Q: What does GFN1-xTB (tight binding) give for Bi3GaSe6 (R3m)?
A: The volume per atom is 24.7 A^3/atom.

Task: estimate the PET-MAD-S 1.6 (machine-learned potential) result for molybdenum dinitride (MoN2) (#187).
Answer: volume per atom 9.3 A^3/atom